PBEsol predicts that Fr3Cu2AgSb2 in C2/m has a hole mass (harmonic mean over directions) of 0.646 m_e, a shear modulus (Hill average) of 5.95 GPa, a Young's modulus (Hill average) of 16.11 GPa, a highest zone-centre vibration of the computed cell of 243.5 cm⁻¹, a Poisson's ratio (Hill average) of 0.354 and a longitudinal speed of sound in a polycrystal of 1.975 km/s. LDA gives CdGeBr4 in C2/m (remark: doubtful) a hole mass (harmonic mean over directions) of 1.109 m_e.